Q: What does r²SCAN give for antiperovskite BiMg3N?
A: The volume is 16.9 Å³/atom.